Simulation summary

La2VRh3As4 in P-4m2, neutral H interstitial, 30-atom cell / DFT-PBEsol / average DOS within approximately ±0.4 eV of the Fermi level 0.544 states/eV per atom / spin polarisation of the electronic states near the Fermi level 14.87 % / net spin magnetic moment per cell 4.284 μ_B / highest spin moment of any atom 1.309 μ_B
Sc3Ru2Ir in P4/mmm / DFT-r2SCAN / enthalpy of formation -0.78 eV atom⁻¹
Be<sub>2</sub>RaP<sub>2</sub> in No. 139, (100)-oriented surface, t<sub>film</sub> = 7.5 Å / DFT-r2SCAN / E<sub>surf</sub> 0.73 J/m²
Be<sub>2</sub>Si<sub>2</sub>NAs<sub>3</sub> in No. 5 / DFT-PBEsol / average volume per atom 15.5 Å³ per atom
BiCuO<sub>2</sub> in No. 12, (010)-oriented surface, t<sub>film</sub> = 7.2 Å / AM05 (remark: doubtful: it includes the strain energy of another functional's geometry) / E<sub>surf</sub> 0.36 J/m²
PtMgLiSb in No. 216 / PET-OMAD-S (machine-learned potential) / enthalpy of formation -0.61 eV atom⁻¹
GdLiO<sub>2</sub> in No. 62, (100)-oriented surface, t<sub>film</sub> = 11.3 Å / DFT-PBEsol / E<sub>surf</sub> 1.19 J/m²
Mn<sub>4</sub>NbP<sub>2</sub> in No. 136 / DFT-PBEsol / average DOS within approximately ±0.4 eV of the Fermi level 0.956 states/eV per atom / G<sub>VRH</sub> 131.3 GPa / modulus of elasticity (Hill average) 340.0 GPa / C<sub>11</sub> 415.3 GPa / C<sub>12</sub> 206.4 GPa / C<sub>13</sub> 190.6 GPa
Sn<sub>3</sub>HfS<sub>8</sub> in No. 6, neutral Sn vacancy (site 1 of 3), 24-atom simulation cell, with respect to the elemental phases / rVV10 / E<sub>form</sub> 3.85 eV
Ni<sub>5</sub>PdCo<sub>2</sub> in No. 55, neutral Pd-on-Co antisite, cell size N<sub>atoms</sub> = 32 / DFT-r2SCAN / average DOS within approximately ±0.4 eV of the Fermi level 1.095 states/eV per atom / spin polarisation of the electronic states near the Fermi level -75.65 % / net spin magnetic moment per cell 30.57 μ_B / highest spin moment of any atom 2.136 μ_B
CrZr<sub>2</sub>LaN<sub>4</sub> in No. 11, neutral La-on-Zr antisite, cell size N<sub>atoms</sub> = 32 / HSE03 (remark: doubtful: differences from other cells or methods may come from unequal k-meshes, smearings or other settings) / highest spin moment of any atom 2.313 μ_B
La8AgCu2 in C2/m, (110) surface, 14.9 Å film / DFT-HSE06 (remark: doubtful: it includes the strain energy of another functional's geometry) / E<sub>surf</sub> 0.89 J/m²
ZrHfCN in No. 156, (11-20)-oriented surface, t<sub>film</sub> = 8.0 Å / DFT-PBEsol / E<sub>surf</sub> 3.12 J/m²
Sn3PtS6Te2 in Cm / EV93 / calculated largest eigenvalue gap in the neighborhood of the Fermi level 0.373 eV / calculated energy of the lowest unoccupied state relative to the highest occupied state 0.373 eV
Pt<sub>4</sub>Rh in No. 166 / DFT-PBEsol (remark: without LO-TO splitting) / top zone-centre optical mode 221 cm-1
AlLu<sub>3</sub>O<sub>6</sub> in No. 148, neutral Al vacancy (site 2 of 2), 40-atom simulation cell, with respect to the elemental phases / r2SCAN+D4 / E<sub>form</sub> 13.21 eV
CaPo in No. 225 / DFT-HSE06 / G<sub>VRH</sub> 22.24 GPa / modulus of elasticity (Hill average) 54.56 GPa / C<sub>44</sub> 17.08 GPa / Poisson's ratio from the Hill-averaged bulk and shear moduli 0.227 / longitudinal sound speed in the polycrystalline material 3.261 km s⁻¹ / speed of sound (shear waves, polycrystal) 1.939 km s⁻¹
PtCoW<sub>2</sub> in No. 139 / MACE-MPA-0 (machine-learned potential) / average volume per atom 14.3 Å³ per atom
Ga<sub>4</sub>Mn<sub>3</sub> in No. 166, (0001)-oriented surface, t<sub>film</sub> = 19.5 Å / DFT-r2SCAN / work function Φ 4.56 eV
K<sub>3</sub>F<sub>2</sub>Br in No. 71, (100)-oriented surface, t<sub>film</sub> = 12.8 Å / DFT-r2SCAN / IP 5.29 eV
Ti<sub>4</sub>ZrHfN<sub>6</sub> in No. 8 / MACE-MPA-0 (machine-learned potential) / average volume per atom 10.5 Å³ per atom
CoCuSn2 in P-3m1, (10-10) surface, 6.9 Å film / DFT-PBEsol / average DOS within approximately ±0.2 eV of the Fermi level 0.651 states/eV per atom
InMgCa in No. 157 / DFT (LDA) / average DOS within approximately ±0.4 eV of the Fermi level 0.593 states/eV per atom
TlRbS in No. 12, (110)-oriented surface, t<sub>film</sub> = 12.6 Å / DFT (LDA) / CBM depth below vacuum 2.27 eV
Rh<sub>7</sub>FeMn<sub>4</sub>Si<sub>4</sub> in No. 215 / PET-OMat-S (machine-learned potential) / average volume per atom 13.1 Å³ per atom
BiSnAu<sub>2</sub> in No. 187 / BLYP (remark: doubtful) / average band velocity magnitude at E<sub>F</sub> 7.816 10⁵ m/s
BaPdIn in P-62m, (10-10) surface, 13.4 Å film / SevenNet-0 (machine-learned potential) / E<sub>surf</sub> 0.30 J/m²
triclinic CuWO4 in P-1, (110) surface, 10.3 Å film / PET-OMat-S (machine-learned potential) (remark: not the ground state) / E<sub>surf</sub> 0.80 J/m²
AcBr<sub>2</sub>I in No. 63, (100)-oriented surface, t<sub>film</sub> = 9.6 Å / HISS / IP 6.90 eV
CsTaP2O8 in C2/m / SevenNet-l3i5 (machine-learned potential) / enthalpy of formation -2.50 eV atom⁻¹
AlTiN in No. 119, Cr-on-Ti substitution, 1-in-10 replacement / DFT-PBEsol / average DOS within approximately ±0.4 eV of the Fermi level 0.516 states/eV per atom / spin polarisation of the electronic states near the Fermi level -0.79 % / net spin magnetic moment per cell 0.207 μ_B / highest spin moment of any atom 0.418 μ_B
SrSnS2 in P21/m / HISS / calculated E<sub>gap</sub> 0.99 eV